Compound; Symmetry; System; Theory; Work function φ [eV]; measured
Y3Te4; R-3m; (0001) surface; r2SCAN+rVV10; 4.96; -
CaFeO3 (calcium ferrate(IV)); Pnma; (100) surface; DFT-r2SCAN; 5.80; -
(11-20)-oriented InHg surface; R-3m; -; r2SCAN+rVV10; 4.07; -
(11-23)-oriented ZnPd3Ca2 surface; R-3m; -; DFT-r2SCAN; 3.31; -
(0001)-oriented AgSe surface; R-3m; -; DFT-r2SCAN; 5.91; -
(110)-oriented NiCoFe2 surface; Fm-3m; -; DFT-r2SCAN; 4.76; -
rock-salt MnN; Fm-3m; (210) surface; DFT-r2SCAN; 3.91; -
(210)-oriented CoFe2Mn surface; F-43m; -; DFT-r2SCAN; 4.09; -
V6IrSi; P-4m2; (001) surface; DFT-r2SCAN; 3.95; -
(11-23)-oriented Mg6Ca3Ge2Si3 surface; P63/m; -; DFT-r2SCAN; 3.69; -
Sr21La6O26; Immm; (103) surface; DFT-r2SCAN; 2.66; -
(0001)-oriented Ti4C2ON surface; R-3m; -; DFT-r2SCAN; 4.57; -
(101)-oriented Zn9Cu2Ba surface; I41/amd; -; DFT-r2SCAN; 3.27; -
(021)-oriented Sc3SrTe6 surface; C2/m; -; DFT-PBEsol; 5.06; -
(210)-oriented RhNb2B2 surface; P4/mnc; -; DFT-r2SCAN; 4.55; -
RuRh3; R-3m; (10-11) surface; DFT-PBEsol; 5.00; -
(210)-oriented Al2NiLi surface; Fm-3m; NM calculation; DFT-r2SCAN; 3.44; -
(01-11)-oriented SrGe8 surface; P-3m1; -; DFT-r2SCAN; 4.50; -
(211)-oriented RuTa3 surface; Fm-3m; -; DFT-r2SCAN; 4.00; -
(015)-oriented Pt4Ba3As4 surface; Immm; -; DFT-r2SCAN; 3.64; -
(110)-oriented NiCoB2 surface; Amm2; -; DFT-r2SCAN; 5.31; -
(10-10)-oriented PdMg2 surface; P6222; -; DFT-r2SCAN; 3.54; -
(112)-oriented MoYN2 surface; Pnma; -; DFT-r2SCAN; 3.84; -
(105)-oriented Zn2Rb2Sb2I surface; I4/mmm; -; DFT-r2SCAN; 3.70; -
(100)-oriented Pd4BaSb4 surface; Cmcm; -; DFT-r2SCAN; 4.06; -
(101)-oriented Tc5Si3 surface; I4/mcm; -; DFT-PBEsol; 4.88; -
(30-2)-oriented Sr3Ge2N2 surface; P21/m; -; r2SCAN+rVV10; 2.98; -
BiSc2O2; I4/mmm; (001) surface; DFT-r2SCAN; 5.29; -
NbVZn4Ga2; P4/mmm; (111) surface; DFT-r2SCAN; 4.35; -
(100)-oriented TcNb9Hf2 surface; C2/m; -; DFT-r2SCAN; 4.50; -
(001)-oriented alpha-titanium(II) oxide surface; -; -; DFT-PBEsol; 3.39; TiO (phase not stated): work function = 4.7 eV (photoemission spectroscopy)
CaPr2YZn2; P21/m; (210) surface; DFT-r2SCAN; 3.25; -